Calculations on Co8GeN (P-42m) with PET-OMat-S (machine-learned potential) (remark: without LO-TO splitting) yield a highest optical phonon frequency at Γ of 734 cm-1. Calculations on Zn3O4 (Fd-3m) (+1.2% biaxial strain in the (111) plane) with DFT-PBEsol yield a unit-cell edge length a of 8.443 angstrom, a calculated density of 5.744 g/cm3, a nearest-neighbor distance averaged over all atoms of 1.976 angstrom, a d_min(Zn–first shell) of 1.944 angstrom, a maximum distance from Zn to its first-shell neighbors of 2.043 angstrom and an ε_⊥ (normal to the (111) plane) of -1.125 %. Calculations on Co3NiFe4 (Im-3m) with EAM (force field) yield a G_Hill of 61.38 GPa, a Young's modulus E in the Hill approximation of 164.6 GPa, an elastic modulus C11 of 199.8 GPa, an elastic modulus C12 of 158.8 GPa, an elastic modulus C44 of 122.7 GPa and a ν_H of 0.341. With PET-OMAD-S (machine-learned potential), we obtain for Mg3P (Pm-3m) (remark: without LO-TO splitting) a highest optical phonon frequency at Γ of 319 cm-1. With PET-OMAD-S (machine-learned potential), we obtain for B6Al2P7As (P3m1) an elastic modulus C44 of 65.72 GPa, a ν_H of 0.253, an empirical Vickers hardness estimate of 11.20 GPa, an isotropic aggregate V_P of 8.445 km s⁻¹, a S-wave velocity of the polycrystalline material of 4.855 km s⁻¹ and a θ_D^el of 673.4 K. With DFT-PBE, we obtain for Ga2Al5BN8 (P3m1) a m_e* of 0.31 m₀. With DFT-PBE, we obtain for Mn2AlAs3 (P-6m2) (at 3 GPa) a net spin moment of 0.9 μB/atom. Calculations on quartz-type GaAsO4 (-1% biaxial strain in the (0001) plane) with DFT-PBE (remark: doubtful) yield a hole effective mass m_h* harmonically averaged over directions of 3.617 m₀.